r2SCAN+rVV10 gives calcium hafnium tin sulfide (CaHf2SnS6) (Pmc21) a bulk elastic modulus of 41 GPa.

DFT (r2SCAN) gives CHfTeZr2 (Cmcm) a bulk elastic modulus of 131 GPa.

DFT (r2SCAN) gives BaBi2SrTc6Zr8 (Pmma) a bulk elastic modulus of 74 GPa.

DFT (r2SCAN) gives MnFeCo (P21/m) a bulk elastic modulus of 151 GPa.

r2SCAN+rVV10 predicts that GeSb2Te5 (C2/m) has a bulk elastic modulus of 18 GPa.

r2SCAN+rVV10 predicts that tin arsenide (SnAs) (Pbam) has a bulk elastic modulus of 17 GPa.

DFT (r2SCAN) predicts that the W-Ni-Pd compound W5Ni6Pd7 (Pmmm) has a bulk elastic modulus of 250 GPa.

DFT (r2SCAN) predicts that scandium hafnium antimonide (ScHfSb) (P63/mmc) (spin polarisation off) has a bulk elastic modulus of 98 GPa.

DFT (r2SCAN) predicts that thallium ruthenium oxide (Tl4Ru6O19) (R3) has a bulk elastic modulus of 70 GPa.

DFT (r2SCAN) predicts that the Co-Nb-In compound Co2NbIn (Fm-3m) has a bulk elastic modulus of 182 GPa.

DFT (r2SCAN) predicts that cesium gold titanium nitride (Cs2AuTi9N12) (P-1) has a bulk elastic modulus of 58 GPa.

r2SCAN+rVV10 gives Be4S5SeZn2 (P1) a bulk elastic modulus of 89 GPa.

DFT (r2SCAN) predicts that Mn3Fe9Si4 (Amm2) has a bulk elastic modulus of 130 GPa.

r2SCAN+U predicts that calcium iron oxide (Ca4Fe14O25) (P321) has a bulk elastic modulus of 161 GPa.

In experiments on PbS (rocksalt (B1), Fm-3m), the bulk modulus is 62.8 GPa. r2SCAN+rVV10 predicts that PbS (P-1) has a bulk elastic modulus of 40 GPa.

r2SCAN+rVV10 predicts that O22S4Sb3V (P1) has a bulk elastic modulus of 46 GPa.

DFT (r2SCAN) predicts that strontium silver vanadium oxide (SrAgVO4) (P21/c) has a bulk elastic modulus of 75 GPa.

DFT (r2SCAN) predicts that Cs3BiS3 (P213) has a bulk elastic modulus of 13 GPa.

DFT (r2SCAN) gives the Ti-Fe-Co-Sn compound Ti2FeCo3Sn2 (Pn-3m) a bulk elastic modulus of 161 GPa.

DFT (PBEsol) predicts that potassium silver indium sulfide (KAgIn2S4) (I-42m) has a bulk elastic modulus of 46 GPa.

r2SCAN+rVV10 predicts that magnesium aluminum telluride (Mg5Al2Te8) (I-4m2) has a bulk elastic modulus of 34 GPa.

r2SCAN+rVV10 gives rubidium tin bromide (Rb2SnBr4) (Cmmm) a bulk elastic modulus of 12 GPa.

DFT (r2SCAN) gives BeGe2N4Zn (I-4) a bulk elastic modulus of 197 GPa.

DFT (r2SCAN) predicts that CuSi2P3 (Imm2) has a bulk elastic modulus of 106 GPa.